crystal & symmetry & method & remark & energy of mixing from Si and Ge in the Fd-3m structure [meV/atom] \\
\hline
Ge$_{7}$Si & P-43m & WC & doubtful: it includes the strain energy of another functional's geometry & 7.009 \\